Task: estimate the RPBE ΔSCF on r²SCAN+rVV10 geometries result for a Br atom (bonded to Hf, and to 3 Co of the surface; one of 2 alike) of intact adsorbed HfBr4 on pristine Co(0001) (coverage 1.19 per nm²) (remark: not checked against measurements).
Answer: core-level Br 3d5/2 binding-energy shift (relative to Br bonded to Hf in gaseous HfBr4, after adding the adsorbate-free surface's work function) -1.85 eV

Q: What does r²SCAN on HSE06 geometries give for the complex formed by substitutional gallium on the zirconium site and an oxygen vacancy in monoclinic ZrO₂ in P2₁/c (charge 0, spin 1/2, on the O site with 3 Zr at a mean 2.09 Å, about C1 symmetry, nucleus: Zr with 6 O at 2.04 to 2.26 Å, with the most spin) (remark: hardly checked against measurements for such a metal; this charge is never the stable one; the orbital term is left out, and may be large; the isotropic part lacks core polarization; in a test radical the isotropic part was over 25% off the all-electron value)?
A: The axial ⁹¹Zr hyperfine coupling b (A∥ = a + 2b) is -12.2 MHz.

Task: estimate the PBEsol on r²SCAN geometries result for substitutional platinum on the nitrogen site in VN in P6̄m2 (rich limits set by the pure elements or spontaneous vacancies, ignoring other compounds) (remark: not checked against measurements; may not be converged with the cell's size).
Answer: solution energy (V-rich, Pt from bulk Pt) 7.43 eV and solution energy (N-rich, Pt from bulk Pt) 10.19 eV

Task: estimate the RPBE//r²SCAN+rVV10 result for the etch step (*O)SiF3 + NF3(g) → *ONF2 + SiF4(g) (NF3 breaking the last Si-O back bond; once the site has reacted with 1 HF) on a-SiO₂ surface at a coverage of 4.1 F nm⁻² (at the Si that starts bonded to F at 1.56, F at 1.57, F at 1.57 and O at 1.61 Å, whose 1.61 Å bond breaks, 1.45 nm² cell) (remark: r2SCAN+rVV10 missed its lab check on barriers; a lower path may exist; one patch of a glass that a learned potential made; one site of one small amorphous model; the surface is metastable, as it has a lower form).
Answer: activation barrier (from the adsorbed state) 2.29 eV, transition-state energy (relative to the separated reactants) 2.41 eV, reverse barrier (from the adsorbed products) 2.36 eV and overall barrier (largest rise from any state to a later one, desorption included) 2.41 eV

Task: estimate the r²SCAN result for diffusion of interstitial indium in Ta₄N₃ in I4/mmm (vacancy-ordered rock-salt structure) (remark: not checked against measurements; the ideal crystal is unstable in this method).
Answer: migration barrier (within the (001) plane) 3.08 eV, upper bound on the migration barrier (in all three dimensions) 3.42 eV and solution energy at the highest saddle (against bulk In) 12.01 eV

Task: estimate the r²SCAN ΔSCF result for the complex formed by substitutional aluminum on the silicon site and substitutional vanadium on the silicon site in 4H-SiC (4H polytype, charge 0, on the Si site with 4 C at 1.89 to 1.90 Å and the Si site with 4 C at 1.88 to 1.89 Å, atom: C with 1 V at 1.88 Å, 2 Si at 1.88 Å and 1 Al at 2.03 Å, 1.9 Å from the defect) (remark: such values missed their lab check).
Answer: core-level C 1s binding-energy shift (relative to the same site in the perfect crystal) -0.34 eV, core-level C 1s binding-energy shift (relative to the mean over C's sites in the perfect crystal) -0.32 eV, initial-state part of the C 1s shift (relative to the same site in the perfect crystal) -0.02 eV and final-state (screening) part of the C 1s shift (relative to the same site in the perfect crystal) -0.32 eV

Q: What does r²SCAN give for a vacant As site near the interface of Al₂O₃ with As-terminated GaAs(001) (3.6 Å into the GaAs from interface 1, the upper As-terminated (001) face of GaAs against Al2O3, at a site bonded to 4 Ga) (remark: one site in one model; a metastable level in HSE06; includes a wider rearrangement of the stack; the defect moves or rebonds away from this site; the same calculation in HSE06 missed its lab check)?
A: The transition level above valence band of GaAs (+1/0) is 0.44 eV.

Q: What does ωB97M-V//ωB97X-D3(BJ) give for the gas-phase protonolysis Ti(CH₃CH(CH₃)O)4 + CH₃OH → Ti(CH₃CH(CH₃)O)3(CH₃O) + CH₃CH(CH₃)OH (remark: this method missed its lab check on transition metals' reaction enthalpies)?
A: The reaction enthalpy at 298 K is 4.8 kJ/mol, the Gibbs energy of reaction at 100 °C and 1 bar is -4.4 kJ/mol, the Gibbs energy of reaction at 200 °C and 1 bar is -7.2 kJ/mol, the Gibbs energy of reaction at 300 °C and 1 bar is -10.1 kJ/mol and the Gibbs energy of reaction at 400 °C and 1 bar is -13.0 kJ/mol.

Task: estimate the r²SCAN ΔSCF on HSE06 geometries result for a Ga atom (bonded to 1 H at 1.82 Å and 4 N at 1.98 to 2.06 Å; bonded to the added H; 3.4 Å into the GaN from the interface at the Ga face (0001) of GaN) at interstitial H (charge -1; 2.7 Å into the GaN from the interface at the Ga face (0001) of GaN) in a stack of GaN(0001) with an overlayer of Al₂O₃ (remark: atoms' shifts narrowly missed their lab check; one small model of the interface; the glass has partly ordered).
Answer: core-level Ga 2p binding-energy shift (relative to the mean line inside the GaN without the defect) -0.59 eV

Task: estimate the HSE06 on r²SCAN+rVV10 geometries result for layered hexagonal GaN alloyed with Zn and Si (8.33% and 8.33% of the cation sublattice, respectively), flat layers imposed (clamped to the wurtzite phase's (0001) plane at +2% biaxial strain, one quasi-random Ga40Zn4Si4N48 cell) (remark: not checked against measurements).
Answer: highest filled level relative to the wurtzite film's (aligned at the anions) 0.25 eV and lowest empty level relative to the wurtzite film's (aligned at the anions) 0.26 eV

Task: estimate the HSE06 result for an O vacancy holding one H (charge 0; as H on metal; the missing O was bonded to 3 In; nearest metals In at 1.8 Å, In at 2.3 Å, In at 2.3 Å, Zn at 3.1 Å and In at 3.5 Å) in amorphous In-Zn-O with In:Zn = 2:1 (remark: not checked against measurements; a learned potential made the glass; it may ionize in a larger cell).
Answer: energy relative to the mean of the two neighbouring charge states (positive if this form is never stable) 1.65 eV

Task: estimate the collision-limit rate theory on PW6B95-D3(BJ)//ωB97X-D3(BJ) result for the gas-phase ligand-exchange reaction Zr(CH₃)F₃ + Al(CH₃)₃ → Zr(CH₃)₂F₂ + Al(CH₃)₂F (remark: not checked against measurements; no saddle was found, and the real rate may be far lower; the pair may be trapped as a complex).
Answer: log10 of an upper bound on the rate constant in cm³ molecule⁻¹ s⁻¹ (100 °C, high-pressure limit) -11.9, log10 of an upper bound on the rate constant in cm³ molecule⁻¹ s⁻¹ (200 °C, high-pressure limit) -11.1, log10 of an upper bound on the rate constant in cm³ molecule⁻¹ s⁻¹ (300 °C, high-pressure limit) -10.6 and log10 of an upper bound on the rate constant in cm³ molecule⁻¹ s⁻¹ (400 °C, high-pressure limit) -10.3